DFT results

Ta4W3Ru(001) (space group No. 47)
functional: r2SCAN
surface energy: 2.95 J/m²

BiTeSe3(001) (space group No. 11)
functional: r2SCAN+rVV10
remark: perhaps lowered by a distortion
surface energy: 0.19 J/m²

Pb2La4Cl3 (space group P-3m1)
functional: r2SCAN with the coupling to phonons
Sommerfeld coefficient γ in r2SCAN: 9.01 mJ/(mol K²)

BaMg2UN4(111) (space group No. 42)
functional: r2SCAN
remark: may be polar
surface energy: 0.60 J/m²

La2CoSb4 (space group P-4m2)
functional: r2SCAN
volume: 28.1 Å³ per atom

B2F4 (space group P21/c)
functional: rev-vdW-DF2
density: 1.98 g/cm³
energy above competing phases: 122 meV/atom
measured: density = 1.92 g/cm³ (monoclinic, calculated from unit cell)

Ba(VO)2(PO4)2 (space group No. 14)
functional: r2SCAN+U
formation energy: -2.74 eV per atom

Ti2GaSi3 (space group No. 38)
functional: r2SCAN
net magnetic moment: 0.00 μB per atom

HgWO4 (space group No. 13)
functional: r2SCAN
lattice thermal conductivity in its best direction at 300 K by the Boltzmann equation in r2SCAN: 3.97 W/(m K)

YFe2Si2 (space group No. 139)
functional: r2SCAN+rVV10
bulk modulus: 132 GPa

ordered ZnSe0.2S0.8 (space group No. 82), temperature: 900, bands: hse06, carriers: electrons, doping: 19
functional: derived from AMSET without the carriers' screening of phonons (r2SCAN's bands fitted to HSE06's, with spin-orbit coupling), and from the phonons' Boltzmann equation (r2SCAN)
peak figure of merit with electrons at 900 K for the lattice scaled from 300 K: 0.065

LiBC (space group P63/mmc), start: r²SCAN
functional: GW (G₀W₀@r2SCAN)
calculated band gap: 1.70 eV

Zr2CN (space group No. 166)
functional: r2SCAN
width of the hyperbolic range of photon energy: 0.00 eV
chroma C*: 25
lightness L*: 53
redness a*: 24
yellowness b*: -2
least plasma energy over polarisations: 6.49 eV

Y5Si3H (space group P63/mcm), (10-11) surface
functional: r2SCAN
surface energy: 1.30 J/m²

ordered GaTe0.5Se0.5 (space group No. 187)
functional: ensemble Monte Carlo (on r2SCAN's valleys corrected by HSE06)
fall of the electrons' velocity between the field of its maximum and twice that field: 22 %
maximum drift velocity of electrons: 1.03 10⁷ cm/s
field at which electrons reach 90% of their maximum velocity: 13 kV/cm
electron mobility along the field by Monte Carlo: 1100 cm²/(V s)
field at the electrons' peak velocity: 18 kV/cm
mean energy of electrons at 20 kV/cm: 0.157 eV

Li4CoTeO6 (space group No. 5)
functional: r2SCAN+U, at 300 K with vibrations
volume at 300 K with vibrations by r2SCAN+U: 9.52 Å³ per atom

LaY3Sc4O12(12-1) (space group No. 6)
functional: r2SCAN
surface energy: 1.32 J/m²

Ba4Ag3Zn (space group No. 25)
functional: linear response in r2SCAN
electron-phonon coupling λ in r2SCAN: 0.41

MgRh6P4 (space group No. 187)
functional: r2SCAN
calculated band gap: 0.00 eV

ScPt2In2(01-11) (space group No. 164)
functional: r2SCAN+rVV10
surface energy: 1.45 J/m²

elpasolite Cs2NaScF6
functional: HSE06 with independent particles
Abbe number on HSE06's bands: 86.0
electronic permittivity by independent particles on HSE06's bands: 2.27
absorption coefficient at 193 nm on HSE06's bands: 0 per μm

VB2O4 (space group P21/c)
functional: r2SCAN+U
formation energy: -2.49 eV per atom

LiSrCu (space group No. 62)
functional: r2SCAN
formation energy: 0.03 eV per atom

MnRhSi (space group No. 62)
functional: r2SCAN
density: 7.39 g/cm³
energy above competing phases: -89 meV/atom
cohesive energy: 5.16 eV/atom
states at Fermi level: 0.27 per eV per atom